{"formula": "amorphous In-Ga mixed oxide with a molar In-to-Ga ratio of 1:5", "case": "O atom (bonded to 1 In and 2 Ga; 3.60 Å from the defect) at an O vacancy with one H 2.9 Å away (charge -1; as H on metal; the missing O was bonded to 4 Ga; the metals nearest to the vacant site are Ga at 1.4 Å, Ga at 1.5 Å, Ga at 2.4 Å, Ga at 3.5 Å and Ga at 3.8 Å)", "xc": "DFT-r2SCAN", "remark": "not checked against measurements; a learned potential made the glass; metals trap two of the electrons, and in HSE06 such forms are almost never as stable as charge +1; without the cell's charged background, about 0.2 eV higher per unit of positive charge; with the core hole its sign may differ", "initial-state O 1s binding-energy shift (relative to its element's mean in the defect-free film) [eV]": 0.03, "initial-state O 1s binding-energy shift (relative to the same atom without the defect) [eV]": -0.11}
{"formula": "Mg/Zr co-doped rocksalt AlN with 25% Mg and 25% Zr on the cation sites", "case": "σ = 0, single SQS configuration, Al₂₄Mg₁₂Zr₁₂N₄₈", "xc": "r2SCAN+rVV10", "remark": "this method missed its lab check", "energy relative to the wurtzite phase [meV per formula unit]": -84.6}
{"formula": "α-cristobalite SiO2(101) with 4.9 single silanols per nm²", "case": "etch step (*O)3Si(CH3) + OH(g) → (*O)3Si(CH2•) + H2O(g) (OH• taking H), 1.63 nm² cell", "xc": "HSE06-D3(BJ)//r2SCAN+rVV10 with a CCSD(T) cluster correction", "remark": "not checked against measurements", "adsorption energy before reaction (negative if bound) [eV]": -0.42, "reaction energy (from the separated reactants to the separated products) [eV]": -0.68, "reaction energy (from the separated reactants to the adsorbed products, before desorption) [eV]": -1.29, "desorption energy of the gaseous product [eV]": 0.62}
{"formula": "luzonite Ga3AlAs4", "sg": "P-43m", "case": "interstitial Ta, an ordered alloy, with the pure elements as reservoirs", "xc": "rev-vdW-DF2 with HSE06 band edges", "remark": "a lower state may be missing; not checked against measurements", "formation energy with Fermi level in mid gap [eV]": 3.96, "most stable charge with Fermi level in mid gap [e]": 1}